diamond cubic silicon, substitutional chlorine (Cl_Si), in its lowest form at each charge by DD-r2SCAN -> lowest principal value of the elastic dipole (positive if it expands the crystal) (charge 0) 5.9 eV, middle principal value of the elastic dipole (positive if it expands the crystal) (charge 0) 6.4 eV, highest principal value of the elastic dipole (positive if it expands the crystal) (charge 0) 10.9 eV
gas-phase ion-pair formation e⁻ + CoCp(CO)(NH3) → Co(CO)(NH3)⁺ + Cp⁻ + e⁻ by r2SCAN-D4//ωB97X-D3(BJ) (remark: not checked against measurements; a ground state's spin is unsure) -> thermochemical threshold energy at 0 K 7.27 eV
GaN(0001), with three F for every four top Ga atoms, etch step *GaF2 + *N + HF(g) + HF(g) → *GaF2-F + *N-H + HF(g) (HF splitting its H-F bond over GaF2 and N, with a second HF as the proton's relay), 1.05 nm² cell by r2SCAN+rVV10 (remark: the polar slab has an unscreened field; the saddle covers only a later part of the step) -> zero-point correction to the activation barrier (from the adsorbed state) -0.05 eV, zero-point correction to the transition-state energy (relative to the separated reactants) 0.05 eV
amorphous gallium zinc oxide with an atomic Ga:Zn ratio of 1:2, Zn atom (bonded to 4 O; 3.70 Å from the defect) at an O vacancy (charge +2; the missing O was bonded to 4 Zn; nearest metals Zn at 2.1 Å, Zn at 2.4 Å, Zn at 2.5 Å, Zn at 2.9 Å and Ga at 3.0 Å) by LAK on r2SCAN geometries (remark: such values missed their lab check; a learned potential made the glass; includes a lasting rearrangement of the glass) -> quadrupole coupling C_Q of ⁶⁷Zn 8.7 MHz
amorphous SiO2 on single-layer MoS2, S atom (bonded to 3 Mo at 2.39 Å; 2.8 Å from the defect's centre; 1.5 Å into the monolayer MoS2 from the interface) at an O dangling bond (backed by one Si) (charge -1; 0.7 Å into the amorphous SiO2 from the interface) in a stack by HSE06 on HSE06+D3(BJ) geometries (remark: one small model of the interface) -> intrinsic-atomic-orbital (IAO) charge of S (ground state) -0.09 e
methylated amorphous SiO2 with 2.8 × 10¹⁴ Si-CH3/cm² and 1.4 × 10¹⁴ OH/cm² (SiOCH model), SiH3(NSi2H6) adsorbed, 1.45 nm² cell by transition-state theory on r2SCAN+rVV10 (remark: not checked against measurements; one patch of a glass that a learned potential made; the slab may have a lower form) -> Arrhenius activation energy of molecular desorption (250 °C) 0.42 eV, log10 of the prefactor of molecular desorption in s⁻¹ (250 °C) 16.7, log10 of the rate constant of molecular desorption in s⁻¹ (150 °C) 11.7, log10 of the rate constant of molecular desorption in s⁻¹ (250 °C) 12.7
glassy InGaZnO4, In atom (neighbours O at 2.12, 2.15, 2.17, 2.17 and 2.31 Å; nearest metal Zn at 3.09 Å; 4.99 Å from the defect) at an O vacancy (charge +1; the missing O was bonded to 2 In and 1 Ga; nearest metals Ga at 1.9 Å, In at 2.1 Å, In at 3.0 Å, Ga at 3.7 Å and Ga at 3.7 Å) by r²SCAN (remark: not checked against measurements; a learned potential made the glass; it may ionize in a larger cell; this method's Ga and In couplings were 30 to 70% too small in two measured radicals; the isotropic part lacks core polarization; this form is never the stable one in HSE06) -> isotropic ¹¹⁵In hyperfine coupling 228 MHz, principal ¹¹⁵In hyperfine value (smallest in size) 226 MHz, principal ¹¹⁵In hyperfine value (middle in size) 226 MHz, principal ¹¹⁵In hyperfine value (largest in size) 232 MHz
Ca-Zr co-doped wurtzite AlN with 16.7% Ca and 16.7% Zr on the cation sites, (0001) film at 0% biaxial strain, one quasi-random Al32Ca8Zr8N48 cell, single domain by r2SCAN+rVV10 (remark: not checked against measurements) -> piezoelectric constant e33 1.80 C/m², piezoelectric constant e31 -0.75 C/m², piezoelectric constant e15 -0.33 C/m², piezoelectric constant e31,f of a clamped film -1.70 C/m²
amorphous indium gallium zinc oxide with an atomic ratio of In:Ga:Zn = 5:1:6, Zn atom (neighbours O at 1.95, 1.96, 1.99 and 2.00 Å; nearest metal Zn at 3.04 Å; 2.65 Å from the defect) at interstitial H (charge 0; as H on metal; nearest metals Ga at 1.8 Å, Zn at 2.6 Å, Zn at 2.7 Å, Ga at 2.7 Å and In at 3.1 Å) by r²SCAN (remark: a learned potential made the glass; the isotropic part lacks core polarization; this form is never the stable one in HSE06) -> isotropic ⁶⁷Zn hyperfine coupling -7.2 MHz, principal ⁶⁷Zn hyperfine value (smallest in size) -6.9 MHz, principal ⁶⁷Zn hyperfine value (middle in size) -7.2 MHz, principal ⁶⁷Zn hyperfine value (largest in size) -7.5 MHz
freestanding ZrO2 membrane with (011) faces and 4 cation layers, derived from the monoclinic P21/c polymorph, bare by r2SCAN on r2SCAN+rVV10 geometries (remark: not checked against measurements) -> surface energy (mean of both faces) 1.53 J/m², energy relative to the bulk monoclinic (P21/c) phase 903.8 meV per cation, magnitude of the difference between its faces' vacuum levels 0.00 eV
H atom loss on electron ionization of gaseous TiH3Cl leaving a rearranged TiH2Cl⁺ cation and 2 free electrons by r2SCAN-D4//ωB97X-D3(BJ) (remark: not checked against measurements) -> thermochemical threshold energy at 0 K 9.93 eV
Si–H cleavage reaction of SiHF2-H with OH⁻ in water, 3 further explicit waters, etchant at 1 mol/L, associative path by ωB97M-V/SMD//B3LYP-D4 (remark: this method missed its lab check) -> Gibbs energy of the reactant complex relative to the separated reactants (25 °C) 29.5 kJ/mol, Gibbs energy of the first intermediate relative to the separated reactants (adduct, 25 °C) -61.3 kJ/mol, Gibbs energy of the second transition state relative to the separated reactants (Si-H breaks, 25 °C) 17.5 kJ/mol, Gibbs energy of the second intermediate relative to the separated reactants (with the bond broken and a new group on the center, 25 °C) 11.4 kJ/mol, Gibbs energy of the product complex relative to the separated reactants (25 °C) -152.0 kJ/mol
N interstitial at the coincidence-site-lattice interface between RuAl(110) and Ti-terminated TiN(111), one solute atom per 1.64 nm², matched at 13:21 surface cells, rotated by 11.3°, TiN strained by 1.7% and -1.2% by RPBE (remark: the same calculation in r2SCAN missed its lab check; an idealized interface, with no sites tried inside the TiN; the conductor would break within itself first) -> Rice-Wang change in the work of separation per solute atom (negative if embrittling) (solute on the TiN fracture surface) -0.98 eV
N_O defect in a-In-Ga-Zn-O with a cation ratio of In:Ga:Zn = 2:2:1 by DD-PBE0 (remark: a learned potential made the glass; not checked against measurements, and a related check on crystals missed; a single hole may be bound too weakly) -> standard deviation over sites of the transition level (+1/0) 0.39 eV, standard deviation over sites of the transition level (0/-1) 0.34 eV, standard deviation over sites of the transition level above valence band (+1/0) 0.38 eV, standard deviation over sites of the transition level above valence band (0/-1) 0.38 eV
one Cs atom on free-standing pristine monolayer 1T-ZrS2 by r2SCAN+rVV10 (remark: this method missed its lab check; may not be converged) -> energy relative to the free atom (at the transition state for passing through) 4.64 eV, energy relative to bulk Cs (at the transition state for passing through) 5.42 eV
O vacancy close to the interface of a HfO2/SiO2 gate stack on Si0.75Ge0.25(001) biaxially strained to match Si, 0.3 Å into the Si0.75Ge0.25 from interface 1, the upper (001) face of Si0.75Ge0.25 against SiO2, total charge 0, reaction: among the atoms of Si-Si + HCl, a step that breaks Si-Si and O-H and forms Si-H and Si-H by r2SCAN+rVV10 (remark: one path at one site in one model; a more direct path may be much lower; not checked against measurements) -> energy of the transition state relative to the neutral site alone and HCl in the gas 0.50 eV
4-atom Pd nanocluster on Ru(0001) with O occupying 25% of the hcp hollows in a (2×2) superstructure, unreacted with the surface by GGA-PBEsol (remark: the same calculation in r2SCAN+rVV10 missed its lab check; a larger cell may hold a lower, longer shape; rests on an intact structure that is metastable against reacting with the surface) -> energy of the heaped or upright form less the flat-lying form 0.90 eV
polar o-ZrO2 with 25% of the cations replaced by Ce, stress-free, one quasi-random Zr24Ce8O64 cell, lowest unconstrained path found for polarization reversal in 32 formula units by HSE06 on r2SCAN+rVV10 geometries (remark: the polar phase is strongly distorted) -> calculated band gap (at the transition state) 3.83 eV
gaseous GeH2(OMe2), name: (dimethyl ether)dihydridogermanium by binary-encounter-Bethe (BEB) theory on Hartree-Fock orbitals with an ωB97M-V threshold (remark: not checked against measurements) -> electron-impact ionization rate coefficient (Maxwellian electrons, kT = 2 eV) 8e-16 m³/s, electron-impact ionization rate coefficient (Maxwellian electrons, kT = 3 eV) 4.5e-15 m³/s, electron-impact ionization rate coefficient (Maxwellian electrons, kT = 5 eV) 2.2e-14 m³/s, electron-impact ionization rate coefficient (Maxwellian electrons, kT = 10 eV) 9.5e-14 m³/s
Al3Ta (tantalum trialuminide) (#139), carbon interstitial (C_i), D022 structure by RPBE (remark: not checked against measurements) -> formation energy relative to that of C's most stable site (extreme Al-rich limit, where a native defect costs no energy) 0.00 eV, formation energy relative to that of C's most stable site (extreme Ta-rich limit, where a native defect costs no energy) 0.00 eV, formation energy relative to that of C's most stable site (chemical potentials midway between their two extremes) 0.00 eV
capture of a free electron by vapor-phase CF3CH2CHF2 with dissociation to CF3CH2⁻ + CHF2, parent molecule: 1,1,1,3,3-pentafluoropropane by ωB97M-V//ωB97X-D3(BJ) (remark: not checked against measurements) -> thermochemical threshold energy at 0 K 2.59 eV
As• defect bonded to one each of Al, Ga and In near the Al2O3/In0.5Ga0.5As(001) (As-terminated) interface, 1.1 Å into the In0.5Ga0.5As from interface 1, the upper As-terminated (001) face of In0.5Ga0.5As against Al2O3, total charge 0, reaction: As-H → bare As + H on a nearby anion by RPBE + transition-state theory with a kT/h prefactor (remark: one path at one site in one model; not checked against measurements) -> log10 of the zero-point-corrected forward rate per second (at 125 °C) 3.7, log10 of the zero-point-corrected forward rate per second (at 400 °C) 7.7
*CH3CH2CH2CH3 → *CH3CH2CH2CH2 + *H on the Co/Si-terminated CoSi(100) facet by rev-vdW-DF2 (remark: this method missed its lab check; the barrier may be too low, as DFT didn't follow the whole path) -> activation barrier from the adsorbed reactant 0.77 eV, energy of the transition state relative to the gas-phase reactant 0.21 eV
AuAl (#11), random substitution of gold by aluminum, 6.0 per 100 lattice sites, or 12% of the Au sites by GGA-PBEsol (remark: the perfect host distorts too; a cell changed shape, which a film might not allow) -> density 9.99 g/cm³, volume change from the perfect crystal with as many sites (uncertain by 0.5 points or more) -0.4 %